## HfNbCAs (space group P-6m2)
DFT (r2SCAN) results
density of states at the Fermi energy including spin-orbit interaction: 0.20 per eV per atom

## orthorhombic HfIrAl$_2$ (space group Cmcm)
DFT (r2SCAN) results
density of states at the Fermi energy including spin-orbit interaction: 0.41 per eV per atom
spin-orbit-corrected cohesive energy E$_{coh}$: 5.74 eV/atom

## Ta5Sn2Si (space group I4/mcm)
DFT (r2SCAN) results
density of states at the Fermi energy including spin-orbit interaction: 0.37 per eV per atom

## monoclinic K$_2$TlCu$_3$F$_{12}$ (space group C2/m)
DFT (r2SCAN) results
density of states at the Fermi energy including spin-orbit interaction: 0.07 per eV per atom

## monoclinic Cs$_2$HgU$_3$S$_8$ (space group Cm)
r2SCAN+rVV10 results
density of states at the Fermi energy including spin-orbit interaction: 0.22 per eV per atom

## monoclinic La$_6$SnSb$_5$ (space group C2/m)
r2SCAN+rVV10 results
density of states at the Fermi energy including spin-orbit interaction: 0.44 per eV per atom

## Ba2RhPt (space group Amm2)
DFT (r2SCAN) results
density of states at the Fermi energy including spin-orbit interaction: 0.56 per eV per atom

## tetragonal Y$_2$Ir$_4$CuGe$_3$ (space group P$\bar{4}$m2)
DFT (r2SCAN) results
density of states at the Fermi energy including spin-orbit interaction: 0.53 per eV per atom

## tetragonal Mn$_3$Pt$_4$Al (space group I4/mmm)
DFT (r2SCAN) results
density of states at the Fermi energy including spin-orbit interaction: 0.19 per eV per atom
spin-orbit-corrected cohesive energy E$_{coh}$: 5.04 eV/atom

## orthorhombic K$_3$Ga$_2$Sb$_2$ (space group Immm)
r2SCAN+rVV10 results
density of states at the Fermi energy including spin-orbit interaction: 0.26 per eV per atom

## hexagonal Hf$_3$Ir$_2$In$_3$ (space group P$\bar{6}$2m)
DFT (r2SCAN) results
density of states at the Fermi energy including spin-orbit interaction: 0.29 per eV per atom

## hexagonal BaIr (space group P6$_3$/mmc)
r2SCAN+rVV10 results
density of states at the Fermi energy including spin-orbit interaction: 0.61 per eV per atom

## orthorhombic Y$_6$In$_5$Sn (space group Immm)
DFT (r2SCAN) results
density of states at the Fermi energy including spin-orbit interaction: 0.47 per eV per atom

## Ba5PdI4 (space group C2/m)
r2SCAN+rVV10 results
density of states at the Fermi energy including spin-orbit interaction: 0.37 per eV per atom

## rhombohedral LaNiIr$_2$ (space group R$\bar{3}$m)
DFT (r2SCAN) results
density of states at the Fermi energy including spin-orbit interaction: 0.66 per eV per atom
spin-orbit-corrected cohesive energy E$_{coh}$: 5.89 eV/atom

## orthorhombic Sc$_3$SnSe$_2$ (space group Immm)
DFT (r2SCAN) results
density of states at the Fermi energy including spin-orbit interaction: 0.38 per eV per atom

## hexagonal Ti$_5$BBi$_3$ (space group P6$_3$/mcm)
DFT (r2SCAN) results
density of states at the Fermi energy including spin-orbit interaction: 0.38 per eV per atom

## Nb5Ru6Sn (space group Immm)
DFT (r2SCAN) results
density of states at the Fermi energy including spin-orbit interaction: 0.84 per eV per atom

## YCuAu4Ga2 (space group R-3m)
DFT (r2SCAN) results
density of states at the Fermi energy including spin-orbit interaction: 0.33 per eV per atom

## Ir2TiAl (space group P4/mmm)
DFT (r2SCAN) results
density of states at the Fermi energy including spin-orbit interaction: 0.43 per eV per atom
spin-orbit-corrected cohesive energy E$_{coh}$: 6.26 eV/atom

## ZrNi8Au3 (space group R3m)
DFT (r2SCAN) results
density of states at the Fermi energy including spin-orbit interaction: 0.73 per eV per atom

## tetragonal NbWAl$_6$ (space group P4/mmm)
DFT (r2SCAN) results
density of states at the Fermi energy including spin-orbit interaction: 0.38 per eV per atom
spin-orbit-corrected cohesive energy E$_{coh}$: 4.74 eV/atom

## Mn5PdPt6 (space group Immm)
DFT (r2SCAN) results
density of states at the Fermi energy including spin-orbit interaction: 0.43 per eV per atom

## tetragonal BaRhIrSn$_2$ (space group P4/nmm)
DFT (r2SCAN) results
density of states at the Fermi energy including spin-orbit interaction: 0.64 per eV per atom